Computed values

Compound & Space group & System & Method & Lowest Γ-point optical phonon frequency from a machine-learned potential (negative if imaginary) [cm^-1] & Highest Γ-point phonon frequency without LO-TO splitting (machine-learning potential) [cm^-1] & Lowest vibrational wavenumber among modes that double the unit cell (machine-learned force field, negative when imaginary) [cm^-1] & Wavenumber of the largest imaginary mode from a machine-learned force field (written as negative, 0 if absent) [cm^-1] & Highest phonon wavenumber calculated with a machine-learning force field [cm^-1] & Average vibrational frequency calculated with a machine-learned force field [cm^-1] \\
\hline
nitrogen(III) fluoride & P6$_{3}$mc & - & a learned potential, harmonic, on a structure that the potential relaxed and DFT didn't & 9 & 1054 & 21 & 0 & 1054 & 405 \\
Ca2ZnAs2 & Cmc21 & element: Zn & a learned potential, harmonic, on a structure that the potential relaxed and DFT didn't & 86 & 269 & 41 & 0 & 272 & 158 \\